DFT results

ThNi$_{2}$Bi$_{2}$Y$_{2}$O$_{4}$ (I4/mmm), (105) face
functional: PET-MAD, on structures that it relaxed and DFT didn't
remark: on (105), C next to Y, O to Bi and Y
energy barrier for dissociating gaseous CO$_{2}$ on the surface from a machine learning force field (MLFF), with structures optimised by the same model: 0.93 eV
ΔE‡(CO$_{2}$* dissociation, MLIP//MLIP): 1.73 eV
transition-state energy for CO$_{2}$ dissociation (MLIP energies and geometries): 0.93 eV
dissociative adsorption energy of CO$_{2}$ with fragments on neighboring sites, relaxed and evaluated with a machine-learned potential: 0.59 eV